r²SCAN + transition-state theory with a kT/h prefactor predicts that a near-interface Si dangling bond with three O back-bonds at SiO2/Si(001) (3.1 Å into the amorphous SiO2 from interface 1, total charge 0, reaction: Si• + HF → Si-F + H) (remark: one path at one site in one model; the products have a lower arrangement; not checked against measurements) has a log10(k_rev/s⁻¹) with zero-point energy correction at 125 °C of -8.8 and a log10(k_rev/s⁻¹) with zero-point energy correction at 400 °C of 0.3.
RPBE + transition-state theory with a kT/h prefactor predicts that an O vacancy near the interface of SiO2 on the polar faces of 4H-SiC (3.1 Å into the amorphous SiO2 from interface 1, the Si face, (0001), of 4H-SiC against SiO2, total charge 0, reaction: Si-Si + a free H atom → Si• + H-Si, or a bridge of H) (remark: one path at one site in one model; not checked against measurements) has a log10(k_rev/s⁻¹) with zero-point energy correction at 125 °C of -7.8 and a log10(k_rev/s⁻¹) with zero-point energy correction at 400 °C of 0.9.
HSE06 + transition-state theory with a kT/h prefactor predicts that threefold-coordinated Si atom bonded to two Si and one O, close to the HfSiO4/Si(001) interface (0.7 Å into the Si from interface 1, the upper (001) face of Si against HfSiO4, total charge 0, reaction: Si-H + H′2 → Si-H′ + HH′) (remark: one path at one site in one model; the products have a lower arrangement; this method missed its lab check) has a log10(k_rev/s⁻¹) with zero-point energy correction at 125 °C of -10.5 and a log10(k_rev/s⁻¹) with zero-point energy correction at 400 °C of -0.7.
HISS + transition-state theory with a kT/h prefactor gives a Si dangling bond (backed by two Si and one O) near the interface of HfO2 on Si(001) (0.4 Å into the Si from interface 1, the upper (001) face of Si against HfO2, total charge 0, reaction: Si-H → bare Si + H in a nearby bond) (remark: one path at one site in one model; the products have a lower arrangement; the same calculation in HSE06 missed its lab check) a log10(k_rev/s⁻¹) with zero-point energy correction at 125 °C of 10.2 and a log10(k_rev/s⁻¹) with zero-point energy correction at 400 °C of 11.6.
HSE06 + transition-state theory with a kT/h prefactor gives an undercoordinated In with one dangling bond, two bonds to As and one to O near the interface of HfO2-capped, In-terminated InAs(001) (0.3 Å into the InAs from interface 1, the upper cation-terminated (001) face of InAs against HfO2, total charge 0, reaction: among the atoms of In• + HF, a step that breaks As-In and F-H and forms As-H) (remark: one path at one site in one model; a more direct path may be much lower; not checked against measurements) a log10(k_rev/s⁻¹) with zero-point energy correction at 125 °C of 3.2 and a log10(k_rev/s⁻¹) with zero-point energy correction at 400 °C of 7.4.
r²SCAN + transition-state theory with a kT/h prefactor predicts that a non-defective Hf-O bond near the HfO2-on-Ge(001) interface (1.8 Å into the amorphous HfO2 from interface 1, the upper (001) face of Ge against HfO2, total charge 0, reaction: among the atoms of Hf-O + H2O, a step that breaks Ge-Ge, O-Hf, O-Hf, Hf-O and O-H and forms Ge-O, Hf-O, Hf-O and O-H) (remark: one path at one site in one model; a more direct path may be much lower; an end point may not be fully relaxed; r2SCAN's zero-point terms may not suit the hybrids; not checked against measurements) has a log10(k_rev/s⁻¹) with zero-point energy correction at 125 °C of -16.3 and a log10(k_rev/s⁻¹) with zero-point energy correction at 400 °C of -4.1.
RPBE + transition-state theory with a kT/h prefactor gives a dangling bond on an N atom bonded to three Ga, near the HfO2–GaN(0001) interface (1.2 Å into the GaN from interface 2, the N face, (000-1), of GaN against HfO2, total charge 0, reaction: N• + H2 → N-H + H) (remark: one path at one site in one model; the released atom ends up bonded, not free; the products have a lower arrangement; not checked against measurements) a log10(k_rev/s⁻¹) with zero-point energy correction at 125 °C of -11.0 and a log10(k_rev/s⁻¹) with zero-point energy correction at 400 °C of -1.0.
r²SCAN + transition-state theory with a kT/h prefactor gives a near-interface Si dangling bond backed by three O, SiO2 on Si0.5Ge0.5(001) strained to Si (3.6 Å into the amorphous SiO2 from interface 2, total charge 0, reaction: Si-Cl + H2O → Si-OH + HCl) (remark: one path at one site in one model; not checked against measurements) a log10(k_rev/s⁻¹) with zero-point energy correction at 125 °C of -5.3 and a log10(k_rev/s⁻¹) with zero-point energy correction at 400 °C of 2.4.
LC-ωPBE + transition-state theory with a kT/h prefactor gives an As dangling-bond defect (Ga2In back-bonded) in the near-interface region of the Al2O3/In0.5Ga0.5As(110) stack (1.0 Å into the In0.5Ga0.5As from interface 1, the upper (110) face of In0.5Ga0.5As against Al2O3, total charge 0, reaction: among the atoms of As• + HF, a step that breaks As-H and forms As-H) (remark: one path at one site in one model; a more direct path may be much lower; not checked against measurements) a log10(k_rev/s⁻¹) with zero-point energy correction at 125 °C of -18.1 and a log10(k_rev/s⁻¹) with zero-point energy correction at 400 °C of -5.2.
HISS + transition-state theory with a kT/h prefactor predicts that O-vacancy defect near the interface of an amorphous La2O3 film on amorphous HfO2 (0.5 Å into the amorphous HfO2 from interface 1, total charge 0, reaction: the O vacancy + H2 → 2 H on its cations) (remark: one path at one site in one model; may include a change elsewhere in the stack; a lower spin state wasn't relaxed; not checked against measurements) has a log10(k_rev/s⁻¹) with zero-point energy correction at 125 °C of -34.3 and a log10(k_rev/s⁻¹) with zero-point energy correction at 400 °C of -14.8.
r²SCAN+rVV10 + transition-state theory with a kT/h prefactor predicts that an O dangling bond (backed by two Al) near the interface of amorphous Al2O3 on monolayer MoS2 (1.7 Å into the amorphous Al2O3 from interface 1, total charge 0, reaction: O-H + H′2 → O-H′ + HH′) (remark: one path at one site in one model; an end point may not be fully relaxed; more than one step, with one saddle converged; not checked against measurements) has a log10(k_rev/s⁻¹) with zero-point energy correction at 125 °C of -0.8 and a log10(k_rev/s⁻¹) with zero-point energy correction at 400 °C of 5.1.
HISS + transition-state theory with a kT/h prefactor predicts that an intact Ga–O bond close to the Al2SiO5/GaN(0001) interface (0.1 Å into the amorphous Al2SiO5 from interface 1, the Ga face, (0001), of GaN against Al2SiO5, total charge 0, reaction: Ga-O + H2 → Ga-H + H-O) (remark: one path at one site in one model; the products have a lower arrangement; not checked against measurements) has a log10(k_rev/s⁻¹) with zero-point energy correction at 125 °C of 8.9 and a log10(k_rev/s⁻¹) with zero-point energy correction at 400 °C of 10.8.
HSE06 + transition-state theory with a kT/h prefactor predicts that a Si dangling bond back-bonded to two O atoms and one Si atom near the SiO2/Si0.75Ge0.25(110) interface (Si0.75Ge0.25 strained to Si) (1.4 Å into the amorphous SiO2 from interface 1, total charge 0, reaction: Si-H + HCl → Si-Cl + H2) (remark: one path at one site in one model; the products have a lower arrangement; not checked against measurements) has a log10(k_rev/s⁻¹) with zero-point energy correction at 125 °C of -7.3 and a log10(k_rev/s⁻¹) with zero-point energy correction at 400 °C of 1.2.